Computed values

Calculations on WMoRu₃Co₃ (P6̄m2) with HSE12 yield a density of states within about 0.4 eV of the Fermi energy of 0.351 states/eV per atom. With DFT (PBEsol), we obtain for the (100) surface of BaUTe₄ (C2/m) (film thickness 12.3 Å) a surface formation energy of 0.4 J m-2. Calculations on the (112̄0) surface of Co₂PdNi (P6̄m2) (film thickness 7.7 Å) with vdW-DF2 yield a density of states within about 0.2 eV of the Fermi energy of 1.139 states/eV per atom, a spin polarization near the Fermi level of -80.24 % and a largest local magnetic moment (spin contribution) of 1.936 μ_B. With r2SCAN meta-GGA, we obtain for MoCu5 (P2/m) a computed band gap of 0.0 eV.